First-principles data

Task: estimate the HSE06 result for Ti replacing Zn, plus added H, near the interface of an amorphous HfO2 layer on amorphous InGaZn4O7 (2.0 Å into the amorphous InGaZn4O7 from interface 1) (remark: one site in one model; binding against interstitial H probably comes from the glass's unlike sites, not an attraction; an unsure charge correction; not checked against measurements).
Answer: E_bind (> 0 if bound) relative to interstitial H 5.8 Å into amorphous InGaZn4O7, EF at mid-gap (a-InGaZn4O7) 0.56 eV